First-principles data

Crystal & Space group & Method & E_f [eV per atom] \\
\hline
dysprosium oxytelluride (Dy₂O₂Te) & I4/mmm & DFT (r2SCAN) & -3.3 \\
Fe₅YSi₃ & P4/mmm & DFT (r2SCAN) & -0.4 \\